Simulation summary

At the finite-field PBEsol level, those unreacted O-H bonds that were held in place (4 per cell) around the step O-HfI3* + H → O-HfI2* + HI (earlier: HfI4 binds at O-H and loses I as HI) on (101)-oriented alpha-cristobalite SiO₂ with 4.9 Q3 Si-OH surface sites per nm² (1.6 nm² surface cell) (remark: not checked against measurements; each bond is taken as a local mode) shows a summed infrared intensity of their stretches (before the step, field normal to the surface) of 32 km/mol.